Computed values

compound	space group	theory	result
Tl3CuP2Te2	P-4m2	PET-OMat-S+D3(BJ) (machine-learned potential)	bulk modulus 48 GPa
Na2CsAs	Fm-3m	SOGGA	hole mass (harmonic mean over directions) 0.187 m_e; shear modulus (Hill average) 5.64 GPa; Young's modulus (Hill average) 15.58 GPa; elastic constant C11 43.67 GPa; elastic constant C12 10.52 GPa